Simulation summary

Within DFT-r2SCAN, Cu2In3Y (P6/mmm) is found to have a field gradient Vzz (Y) of 2.04 ×10²¹ V/m², a field gradient's asymmetry (Y) of 0.00, a field gradient Vzz (Cu) of -0.45 ×10²¹ V/m², a field gradient's asymmetry (Cu) of 0.00, a quadrupole coupling size (Cu) of 2.37 MHz and a highest NQR line (Cu) of 1.18 MHz.